PET-OMat-S (machine-learned potential) run on GaRhV₆ (Pm3̄, no. 200) finished: longitudinal sound speed in the polycrystalline material = 6.335 km s⁻¹, vt (polycrystal) = 3.320 km s⁻¹, elastic Debye temperature θD = 462.6 K
PBEsol run on Ag₂GeO₆Te (R3, no. 146), in the Ag₂SiTeO₆ lattice finished: calculated direct band gap = 0.365 eV
HSE06+BSE run on ordered Na₀.₅Li₁.₅SrS₂ (Cm, no. 8) finished: binding energy Eb of the lowest-energy direct exciton = 0.683 eV, real part of the complex refractive index at 589 nm with excitonic effects = 2.223
ωB97X run on CaGeTe2 (P4/mmm) finished: calculated Eg = 4.54 eV